| Compound | Symmetry | Functional | Result |
|---|---|---|---|
| InSi₂ | R-3m | MACE-MPA-0 (machine-learned potential) | elastic stiffness c44 2.17 GPa; Hill-averaged Poisson ratio 0.369; polycrystalline longitudinal elastic wave velocity v_l 3.523 km/s; transverse sound velocity v_t of the polycrystalline aggregate 1.607 km/s; Debye temperature derived from elastic moduli 192.0 K |
| LiTaOsPb | F-43m | WC | elastic stiffness c44 81.76 GPa; Hill-averaged Poisson ratio 0.337; polycrystalline longitudinal elastic wave velocity v_l 4.145 km/s; transverse sound velocity v_t of the polycrystalline aggregate 2.058 km/s; Debye temperature derived from elastic moduli 271.1 K |
| Li₂TlAsSe₄ | I-42m | MACE-MPA-0 (machine-learned potential) | elastic stiffness c44 6.92 GPa; Hill-averaged Poisson ratio 0.299; polycrystalline longitudinal elastic wave velocity v_l 2.299 km/s; transverse sound velocity v_t of the polycrystalline aggregate 1.230 km/s; Debye temperature derived from elastic moduli 136.6 K |
| MgCdSeTe | R3m | PET-OMat-S (machine-learned potential) | elastic stiffness c44 11.71 GPa; Hill-averaged Poisson ratio 0.339; polycrystalline longitudinal elastic wave velocity v_l 3.550 km/s; transverse sound velocity v_t of the polycrystalline aggregate 1.752 km/s; Debye temperature derived from elastic moduli 185.1 K |
| Ba₂LaAgF₈ | I4/mmm | PET-MAD-S 1.6 (machine-learned potential) | elastic stiffness c44 20.31 GPa; Hill-averaged Poisson ratio 0.351; polycrystalline longitudinal elastic wave velocity v_l 4.202 km/s; transverse sound velocity v_t of the polycrystalline aggregate 2.012 km/s; Debye temperature derived from elastic moduli 257.6 K |
| NbCo₂Cu | Fm-3m | DFT-PBEsol | elastic stiffness c44 133.5 GPa; Hill-averaged Poisson ratio 0.386 |
| Cd₄S₂SeTe | R3m | DFT-PBEsol | elastic stiffness c44 13.02 GPa; Hill-averaged Poisson ratio 0.365; polycrystalline longitudinal elastic wave velocity v_l 3.666 km/s; transverse sound velocity v_t of the polycrystalline aggregate 1.688 km/s; Debye temperature derived from elastic moduli 187.0 K |
| CoAl3 | P4/mmm | HISS | elastic stiffness c44 -7.46 GPa |
| Zn₆S₃SeTe₂ | P3m1 | Stillinger-Weber (force field) | elastic stiffness c44 26.93 GPa; Hill-averaged Poisson ratio 0.341; polycrystalline longitudinal elastic wave velocity v_l 5.487 km/s; transverse sound velocity v_t of the polycrystalline aggregate 2.693 km/s; Debye temperature derived from elastic moduli 315.3 K |
| ZnNiGaAl | P4mm | DFT-PBEsol | elastic stiffness c44 68.52 GPa; Drude plasma energy ħω_p averaged over directions 6.681 eV; intraband plasma frequency ω_p (E ∥ ab) 7.318 eV; Drude plasma frequency for light polarized along c 5.179 eV; ρ_0λ averaged over transport directions 9.517 10⁻¹⁶ Ω m²; resistivity–mean free path product in the basal plane 8.009 10⁻¹⁶ Ω m² |
| MgBeSi₂P₄ | I-4 | PET-OMAD-S (machine-learned potential) | elastic stiffness c44 56.42 GPa; Hill-averaged Poisson ratio 0.279; polycrystalline longitudinal elastic wave velocity v_l 7.731 km/s; transverse sound velocity v_t of the polycrystalline aggregate 4.278 km/s; Debye temperature derived from elastic moduli 535.7 K |
| sodium fluorotitanate | P-31m | DFT-PBEsol | elastic stiffness c44 31.23 GPa; highest Gamma-point phonon wavenumber of the calculated cell 589.9 1/cm; Hill-averaged Poisson ratio 0.268; polycrystalline longitudinal elastic wave velocity v_l 5.097 km/s; transverse sound velocity v_t of the polycrystalline aggregate 2.870 km/s; Debye temperature derived from elastic moduli 404.4 K |
| YIn₂S₃ | P-3m1 | PET-OMat-S (machine-learned potential) | elastic stiffness c44 13.21 GPa; Hill-averaged Poisson ratio 0.319; polycrystalline longitudinal elastic wave velocity v_l 3.925 km/s; transverse sound velocity v_t of the polycrystalline aggregate 2.024 km/s; Debye temperature derived from elastic moduli 230.2 K |
| Sr₃Ag₂Zn₂P₄ | P-3m1 | PET-OMat-S (machine-learned potential) | elastic stiffness c44 30.78 GPa; Hill-averaged Poisson ratio 0.248; polycrystalline longitudinal elastic wave velocity v_l 4.632 km/s; transverse sound velocity v_t of the polycrystalline aggregate 2.682 km/s; Debye temperature derived from elastic moduli 312.9 K |
| FeCo₂PdN | P4/mmm | MACE-MPA-0 (machine-learned potential) | elastic stiffness c44 95.64 GPa; Hill-averaged Poisson ratio 0.291; polycrystalline longitudinal elastic wave velocity v_l 5.812 km/s; transverse sound velocity v_t of the polycrystalline aggregate 3.156 km/s; Debye temperature derived from elastic moduli 473.9 K |
| ScTiN | P3m1 | PET-OMAD-S (machine-learned potential) | elastic stiffness c44 55.50 GPa; Hill-averaged Poisson ratio 0.248; polycrystalline longitudinal elastic wave velocity v_l 7.305 km/s; transverse sound velocity v_t of the polycrystalline aggregate 4.230 km/s; Debye temperature derived from elastic moduli 584.7 K |